Simulation summary

amorphous WO3 with 4.1 OH/nm² (model of the native oxide on W), reaction [C2H3O2]* + Ru(EtCp)2 → EtCp* + [C2H3O2]Ru(EtCp) (Ru(EtCp)2 = bis(ethylcyclopentadienyl)ruthenium) at a full inhibitor layer of acetic acid (bound by AcOH + OH* → C2H3O2* + H2O; 3.4 per nm²), in-plane cell area 1.46 nm², pressure of the gas 10 Pa | transition-state theory on optB88-vdW//r²SCAN+rVV10 (remark: not checked against measurements; from a constrained structure, not a true saddle; one patch of a glass that a learned potential made; with estimated vibrations) | log10 of the rate constant from the adsorbed state in s⁻¹ at 250 °C: -15.1
low-cristobalite SiO2(101) with 4.9 single silanol groups per square nanometre, reaction O-H* + GaMe3 → O-GaMe2* + CH4 (first ligand exchange), A = 1.63 nm² per surface cell | r²SCAN+rVV10 | ΔZPE‡ (transition state minus adsorbed state): -0.12 eV | ΔZPE of the transition state relative to the separated reactants: -0.06 eV | zero-point vibrational energy (ZPVE) correction to the adsorption energy of the reactant before it reacts: 0.06 eV | zero-point vibrational contribution to the energy of reaction, from isolated reactants to isolated products: 0.01 eV
gas-phase dissociative ionization e⁻ + W(NtBu) → W + NtBu⁺ (rearranged) + 2 e⁻ | r²SCAN-D4//ωB97X-D3(BJ) (remark: not checked against measurements; a ground state's spin is unsure) | reaction threshold energy from thermochemistry at 0 K: 10.78 eV
diamond cubic Si (space group Fd-3m), Zn on Si's site next to interstitial Cu, charge 0, spin 1/2, about Cs symmetry, nucleus: Si with 3 Si at 2.34 to 2.36 Å, 1 Zn at 2.42 Å and 1 Cu at 2.64 Å, 3.93 Å from the atom with the most spin | r²SCAN on HSE06 geometries (remark: rough, as it's sensitive to the k-mesh; the isotropic part lacks core polarization) | ²⁹Si isotropic hyperfine coupling constant: 7.64 MHz | axial spin-dipolar term b of the ²⁹Si A-tensor (A∥ = a_iso + 2b): -0.99 MHz
O-site N in amorphous In-Zn mixed oxide ([In]:[Zn] = 1:1), charge +1, as N bonded to an O, with O bonded to Zn at 2.03 Å, Zn at 2.11 Å, In at 2.17 Å, Zn at 2.34 Å, and N bonded to Zn at 2.14 Å, In at 2.16 Å, In at 2.20 Å | r2SCAN (remark: a learned potential made the glass; in a larger cell the conduction band may take its electrons) | O–N bond length: 1.542 Å | highest defect-mode frequency in the harmonic, fixed-host approximation: 788 cm^-1 | Bader partial charge on that oxygen: -0.93 e | Bader partial charge on that nitrogen: -0.94 e
β-Si3N4(0001) surface terminated with 6.0 OH nm⁻² and 6.0 NH nm⁻², reaction O-H* + Mo(MeCp)(CO)2(NO) → O-Mo(CO)2(NO)* + MeCpH (Mo(MeCp)(CO)2(NO) = dicarbonyl(methylcyclopentadienyl)(nitrosyl)molybdenum), A = 1.50 nm² per cell | HSE06-D3(BJ)//r²SCAN+rVV10 (remark: not checked against measurements; the slab has a lower form) | E(separated products) − E(separated reactants): 0.78 eV
monoclinic HfO2, Ru_i center, total magnetic moment 0 μB for q = 0 and 1 μB for q = -1, metastable configuration at q = -1 | DD-r²SCAN + one-dimensional multiphonon theory with HSE06 coupling (remark: one charge is never the lowest (negative U); from an extrapolated curve; near or past the s-wave limit, so it only shows fast capture; such values missed their lab check badly, and real capture can be far faster) | direct non-radiative multiphonon capture cross-section for electrons at 300 K, defect initially in charge state 0: 1.1e-13 cm²
isolated Ga atom on substrate-free 1T-SnS2 single layer with a cross-layer S vacancy pair on nearest-neighbour top and bottom sites, at the top of the penetration barrier | r²SCAN+rVV10 | out-of-plane distance from the center plane of the sheet: 0.84 Å | Ga Bader charge: 0.27 e | Ga magnetic moment (Hirshfeld): 0.00 μ_B | spin moment of the whole cell (N↑ − N↓): 1 μ_B | nearest-neighbour Ga–Sn distance: 2.52 Å | deformation energy of the sheet: 1.61 eV
amorphous silicon oxycarbide with 9% C and no H (modelled as Si42C10O64), reaction Si-C + H2O → Si-OH + H-C of one molecule with one Si-C bond, at one 1.87 Å bond picked as typical, with the attacked Si bonded to 2 O and 2 C, and the leaving C to 4 Si at angles of 101°, 105° and 127° to the bond | r²SCAN+rVV10 (remark: not checked against measurements; the glass is a bond-switching model) | pre-reactive complex energy relative to the separated reactants (free molecule and empty glass): 0.00 eV
substitutional N at a site 2.1 Å below the Cu(111) surface, N moves off-site on relaxation | r²SCAN+rVV10 on rescaled rev-vdW-DF2 geometries (remark: the same calculation in rev-vdW-DF2 missed its lab check on pure metals) | substitution energy of N for Cu (N referenced to gas-phase NH3 minus 3/2 H2, Cu to solid Cu): 3.44 eV | E_seg (vs. equivalent site 4.1 Å deep, negative when this site is preferred): -0.24 eV
lone Cu adatom on the Zr-alloyed Ta(110) surface, with Zr in 25% of top-layer sites | transition-state theory on PBEsol with r²SCAN+rVV10's prefactor (remark: not checked against measurements; the added element's arrangement is assumed) | adatom hop rate per path along the easy diffusion direction at 25 °C: 5.0 s⁻¹ | adatom hop rate per path along the easy diffusion direction at 100 °C: 1100 s⁻¹ | adatom hop rate per path along the easy diffusion direction at 250 °C: 530000 s⁻¹ | adatom hop rate per path along the easy diffusion direction at 400 °C: 1.6e+07 s⁻¹
amorphous Ta2O5 with 4.7 OH/nm², reaction Mo(C6H6)2 → Mo(C6H6)* + C6H6, A = 1.27 nm² per cell | rev-vdW-DF2//r²SCAN+rVV10 (remark: r2SCAN+rVV10 missed its lab check on barriers; a lower path may exist; a structure isn't fully relaxed; one patch of a glass that a learned potential made; the products lie above the transition state; the slab has a lower form) | activation barrier from the adsorbed state: 1.73 eV | apparent barrier (transition state vs. separated reactants): 0.75 eV
the reaction CHCO* → CHC* + O* on Mo(321) | r²SCAN+rVV10//rev-vdW-DF2 (remark: the same calculation in rev-vdW-DF2 missed its lab check) | activation barrier relative to the adsorbed reactant: 0.34 eV
tetragonal BaO3Ti (space group P4mm), Si_Ti center, at the chemical-potential limit giving the lowest formation energy, Δμ(Si) = -7.38 eV, Δμ(Ti) = -8.22 eV (elemental references) | r²SCAN with HSE06 band edges (remark: the perfect host is probably unstable at 0 K; not checked against measurements) | formation energy at the VBM for charge state +2: 0.18 eV | formation energy at the VBM for charge state 0: 1.61 eV | midgap formation energy: 1.61 eV
Pt(MeCp)Me3 adsorbed on bare bixbyite Y2O3(111), molecular adsorption, coverage 0.52 nm⁻² | r²SCAN+rVV10 (remark: not checked against measurements; partly dissociated, with a bond stretched by over 18%) | adsorbate binding energy Eb (more negative = stronger binding): -1.48 eV
Cl-covered Si(001)-2×1, reaction GeH4(g) + Cl* → H* + GeH3Cl(g) (exchange with a surface group; the two bonds swap partners) at a surface Ge atom next to Ge, A = 2.36 nm² per surface cell | ωB97M-V//r²SCAN+rVV10 (remark: not checked against measurements) | energy of adsorption before reaction, with negative values for bound states: -0.16 eV | E(separated products) − E(separated reactants): -0.03 eV | energy of reaction from isolated reactants to adsorbed products, before any product desorbs: -0.15 eV | desorption energy of the gas-phase product: 0.12 eV
gas-phase dissociation GeH2(NCMe)⁺ → GeH2⁺ (as loosely held pieces) + MeCN, NCMe: acetonitrile | ωB97M-V//ωB97X-D3(BJ) (remark: not checked against measurements) | reaction energy for dissociation at 0 K: 2.28 eV
wurtzite GaN with Er on 16.7% of the cation sites, stress-free, one quasi-random Ga40Er8N48 cell, uniform polarization reversal through the layered hexagonal structure | r²SCAN+rVV10 (remark: this method missed its lab check; real films switch at far lower fields) | intrinsic coercive field from the maximum slope of the switching path, forward: 30.8 MV/cm | intrinsic Ec from the steepest slope of the path (backward): 30.8 MV/cm
NH2O⁻-mediated Si–O bond scission in the SiO2 model cluster SiF3-OSi(OH)3 in water, microsolvated by 3 extra waters, 1 mol/L etchant, associative route | B3LYP-D4/C-PCM (remark: this method missed its lab check) | ΔG at 25 °C from the lower to the upper of the two points defining the ωB97M-V barrier: 63.8 kJ/mol
clean Ru(0001) surface, dicarbonyl(cyclopentadienyl)(ethyl)ruthenium adsorbed on a full inhibitor layer of (dimethylamino)trimethylsilane (bound by SiMe3(NMe2) → SiC5H14N* + ½ H2; 1.9 per nm²), less one molecule per cell,, A = 1.57 nm² per cell | transition-state theory on r²SCAN+rVV10 (remark: not checked against measurements; with estimated vibrations) | Arrhenius activation energy for molecular desorption (250 °C): 3.29 eV | log10 of the prefactor of molecular desorption in s⁻¹ at 250 °C: 19.9 | log10 k_des (k_des in s⁻¹) for desorption of the intact molecule at 150 °C: -19.3 | log10 k_des (k_des in s⁻¹) for desorption of the intact molecule at 250 °C: -11.8 | log10 k_des (k_des in s⁻¹) for desorption of the intact molecule at 350 °C: -6.7
amorphous indium gallium zinc oxide with an atomic ratio of In:Ga:Zn = 1:1:2, Zn atom (bonded to 4 O; 3.29 Å from the defect) at interstitial H (charge -1; as a hydroxyl; nearest metals In at 2.5 Å, In at 2.6 Å, In at 2.8 Å, Zn at 2.8 Å and Ga at 3.0 Å) | r2SCAN (remark: such values missed their lab check; a learned potential made the glass; metals trap two of the electrons, and in HSE06 such forms are almost never as stable as charge +1; includes a lasting rearrangement of the glass; the sign means little, as η is near 1) | ⁶⁷Zn quadrupole coupling C_Q (eQV_zz/h): 42.9 MHz | η (EFG): 0.96
the reaction CHCHC* → CHC* + CH* on Hf/N-terminated HfN(100) | rev-vdW-DF2 (remark: the program warned about an electronic state) | C–C distance at the transition state (breaking bond): 2.03 Å | magnitude of the imaginary frequency at the transition state in the rigid-slab approximation: 506 cm^-1 | net Bader charge of the adsorbate at the transition state: -1.46 e | ΔE_ZPE‡ for the forward reaction: -0.11 eV
GaF3(01-12) with one added GaF3 unit, reaction Ga* + F* + Al(CH3)3(g) → Ga(CH3)* + AlF(CH3)2(g) at the added Ga atom (originally bonded to 6 F), surface area of 2.01 nm² per cell | HSE06-D3(BJ)//r²SCAN+rVV10 (remark: not checked against measurements) | energy of reaction for ligand uptake: -1.64 eV
amorphous-phase InGaZnO4, Ga atom (bonded to 4 O; to 5 O without the defect; 2.09 Å from the defect) at an O vacancy holding two H (charge +2; as one H on metal and a hydroxyl; the missing O was bonded to 1 In and 2 Ga; nearest metals Ga at 1.9 Å, Ga at 2.1 Å, In at 2.3 Å, Zn at 2.9 Å and Zn at 3.1 Å) | r2SCAN (remark: not checked against measurements; a learned potential made the glass; includes a lasting rearrangement of the glass; without the cell's charged background, about 0.2 eV higher per unit of positive charge; with the core hole its sign may differ) | Ga 1s binding energy shift in the initial-state approximation, relative to the Ga mean in the pristine film: 0.08 eV | initial-state ΔBE(Ga 1s) vs. the same atom without the defect: 0.51 eV